Formula & Case & Functional & Remark & C_Q (e²qQ/h) of ²H [MHz] & EFG asymmetry parameter η \\
\hline
InGaZnO4 (amorphous) & H atom (neighbours In at 1.87 Å (which has 4 O), Zn at 1.88 Å (3 O), Zn at 2.23 Å (4 O); nearest O at 2.46 and 2.58 Å) at an O vacancy holding one H (charge +1; as H on metal; the missing O was bonded to 2 In and 2 Zn; nearest metals In at 2.0 Å, Zn at 2.2 Å, Zn at 2.2 Å, In at 2.6 Å and Zn at 3.2 Å) & LAK on r2SCAN geometries & such values missed their lab check, which had only other elements; a learned potential made the glass & -0.035 & 0.81 \\